Simulation summary

crystal	symmetry	case	method	remark	result
rutile SnO2	P42/mnm, tetragonal	Ag replacing Sn, charge 0, spin 1/2, about C2h symmetry, nucleus: Ag with 6 O at 2.02 to 2.17 Å, part of the defect and with the most spin	HSE06	transition-metal guests' couplings missed their lab check; the orbital term is left out, and may be large	¹⁰⁷Ag dipolar hyperfine coupling T (A∥ = a_iso + 2T) -24.3 MHz
β-Ga2O3	-	Ca replacing Ga paired with Ti replacing Ga, charge 0, on the Ga site with 6 O at 1.94 to 2.07 Å	r²SCAN	-	Bader partial charge q on one oxygen atom lying 1.3 Å from the defect center -1.21 e; Bader partial charge q on one oxygen atom lying 1.5 Å from the defect center -1.30 e; Bader partial charge q on one oxygen atom lying 2.5 Å from the defect center -1.27 e; mean QTAIM charge q(O) of 2 atoms 2.6 Å from the centre of the defect -1.31 e; Bader partial charge q on one oxygen atom lying 2.7 Å from the defect center -1.33 e; Bader partial charge q on one oxygen atom lying 3.3 Å from the defect center -1.25 e
SiHF3* dissociation to SiHF2* + F* at the (111) surface of platinum	-	-	rev-vdW-DF2	this method missed its lab check; it probably has a faster way to split; DFT didn't follow the whole path; the top lies below the separated reactants or products	activation barrier relative to the adsorbed reactant 1.08 eV; transition-state energy relative to the gas-phase reactant 0.87 eV
the reaction Al(CH3)2Cl* → Al(CH3)2* + Cl* on Al/Ni-terminated NiAl(110) precovered with 7.5 Cl per nm²	-	0.94 nm² cell	harmonic transition-state theory on optB88-vdW//rev-vdW-DF2	the same calculation in rev-vdW-DF2 missed its lab check on clean surfaces' barriers; the layer rearranges into a higher form than its reference, and a lower one may exist; an adsorbed state may be short-lived; no saddle was found on the path; may be too fast, as any rise to the separated fragments isn't counted	lg(k_fwd/s⁻¹) at 200 °C 3.5; lg(k_fwd/s⁻¹) at 300 °C 5.3; lg(k_fwd/s⁻¹) at 400 °C 6.6
C	Fd-3m	Sc on C's site, charge 0, spin 1/2, about Cs symmetry, nucleus: Sc with 12 C at 1.86 to 2.64 Å, part of the defect, 1.86 Å from the atom with the most spin	HSE06	transition-metal guests' couplings missed their lab check; the orbital term is left out, and may be large	⁴⁵Sc isotropic hfc constant -12.1 MHz; ⁴⁵Sc dipolar hyperfine coupling constant T (A∥ = a_iso + 2T) 66.2 MHz
bixbyite-type Y2O3(111), hydroxylated, with a bridging OH density of 3.1 nm⁻²	-	reaction OH* + N2H4 → NHNH2* + H2O (surface group's replacement), 1.94 nm² cell	RPBE//r²SCAN+rVV10	not checked against measurements; a higher saddle may lie on the way; the saddle covers only part of the step; the saddle may be that of another motion	barrier height ΔE‡ referenced to the adsorbed reactant state 0.93 eV; E(TS) − E(separated reactants) 0.38 eV; reverse activation energy from an intermediate 0.47 eV; maximum rise in energy from any state to a later one on the full reaction and desorption profile 1.15 eV
WCl6* + H* ⟶ WCl5* + HCl* over the Si-terminated tetragonal-phase WSi2(112) slab precovered with 7.2 H atoms per nm²	-	1.24 nm² cell	optB88-vdW//rev-vdW-DF2	the same calculation in rev-vdW-DF2 missed its lab check on clean surfaces' barriers; the layer rearranges into a higher form than its reference, and a lower one may exist; a ligand has nearly left the adsorbed molecule	ETS − EIS, with the reactants adsorbed separately as the initial state 2.08 eV
the reaction dmap* + CH3CH2OH* → Hdmap* + CH3CH2O* on Cu(111)	-	Hdmap: 1-dimethylamino-2-propanol, dmap: 1-dimethylamino-2-propoxide	rev-vdW-DF2	this method missed its lab check	ETS − EIS, with the reactants adsorbed separately as the initial state 0.20 eV
amorphous In2O3	-	one He atom, at one cell's lowest site, centred 2.6 Å from the nearest atom of the undisturbed glass, closest contact He to O 2.62 Å, at rest	r²SCAN+rVV10	a learned potential made the glass	ω_harm of the guest (highest mode, fixed host) 290 cm^-1; 2nd highest guest harmonic frequency in the frozen-host approximation 200 cm^-1; ω_harm of the guest (3rd highest mode, fixed host) 140 cm^-1
H–Si(111) (one H on each surface Si)	-	ordered monolayer of the alkene C13H27N (Si-H* + R-CH=CH2 → Si-CH2CH2R*, R = 11-aminoundecyl), 3.91 molecules per nm², 2 per cell	r²SCAN+rVV10 on rev-vdW-DF2 geometries	not checked against measurements	per-molecule reaction energy ΔEr (from the uncoated surface and gaseous reactant, ΔEr < 0 favorable) -2.53 eV
Mo in place of one Si atom 3.4 Å below the Si/Ti-terminated TiSi(210) surface	-	axes b < c < a	RPBE on rescaled rev-vdW-DF2 geometries	the same calculation in rev-vdW-DF2 missed its lab check on pure metals	Mo_Si defect formation energy with chemical potentials from solid Mo and solid Si 2.66 eV; ΔE_seg (this site minus the equivalent site at 5.0 Å depth) -0.06 eV
the aqueous cleavage of the In-O bond of In(OH)2(H2O)-OGa(OH)2(H2O) (a cluster model of an oxide of In, Ga, Zn or Sn, such as IGZO or ITO) by HCl	-	3 further explicit waters, etchant at 1 mol/L, its parts already together, a path on which the metal first binds the new group	LC-ωPBE-D3(BJ)/SMD//B3LYP-D4	this method missed its lab check; includes the metal's uptake of water; the metal may hold too few waters; forms with a further bridge, which can be much lower, were left out	first transition-state free energy referenced to the reactants at infinite separation (indium–chlorine bond formation, 25 °C) -61.5 kJ mol⁻¹; ΔG(separated reactants → product complex) at 25 °C -87.3 kJ mol⁻¹